Task: estimate the hybrid DFT (HSE06) result for a substitutionally disordered alloy of La0.375Y0.625ScO3 [No. 62].
Answer: gaps to the conduction edge at other points (near k = (0.05, 0.04, 0.25)) 6.09 eV and gaps to the conduction edge at other points (zone-boundary point k = (0.5, 0, 0.5)) 6.40 eV

Q: What does hybrid DFT (HSE06) give for a substitutionally disordered alloy of CuB(S0.1095Se0.8905)2 [No. 122]?
A: The gaps to the conduction edge at other points (near k = (0.23, 0, 1)) is 2.62 eV and the gaps to the conduction edge at other points (near k = (0.63, 0, 0)) is 2.75 eV.

Task: estimate the hybrid DFT (HSE06) result for a substitutionally disordered alloy of Sb2S2.25Se0.75 [No. 62].
Answer: gaps to the conduction edge at other points (zone-boundary point k = (0.5, 0, 0)) 1.94 eV and gaps to the conduction edge at other points (near k = (0.04, 0.28, 0.01)) 2.01 eV

Task: estimate the hybrid DFT (HSE06) result for a random alloy of Al2.5In1.5C3 [R-3m].
Answer: gaps to the conduction edge at other points (zone-boundary point k = (0.5, 0, 0.5)) 1.78 eV

Q: What does hybrid DFT (HSE06) give for a substitutionally disordered alloy of Zn0.375Mg0.625TiO3 [No. 148]?
A: The gaps to the conduction edge at other points (near k = (0.13, 0.11, 0.35)) is 5.21 eV and the gaps to the conduction edge at other points (near k = (0, 0, 0.14)) is 5.33 eV.

Q: What does hybrid DFT (HSE06) give for a substitutionally disordered alloy of (Ta0.125V0.875)2O5 [No. 15]?
A: The gaps to the conduction edge at other points (zone-boundary point k = (1, 0, 0)) is 2.87 eV, the gaps to the conduction edge at other points (near k = (0.17, 0.44, −0.08)) is 3.20 eV and the gaps to the conduction edge at other points (zone-boundary point k = (0.5, 0.5, 0)) is 3.20 eV.

Q: What does hybrid DFT (HSE06) give for a random alloy of HfSe1.875S1.125 [P21/m]?
A: The gaps to the conduction edge at other points (zone-boundary point k = (0.5, 0, −0.5)) is 1.43 eV and the gaps to the conduction edge at other points (zone-boundary point k = (0, 0, 0.5)) is 1.52 eV.

Task: estimate the hybrid DFT (HSE06) result for a random alloy of HfSe1.926O0.074 [P-3m1] (remark: The cell didn't keep the structure that is given, since its atoms moved up to 0.9 Å from their sites, so its values are those of a distorted form).
Answer: gaps to the conduction edge at other points (M) 1.39 eV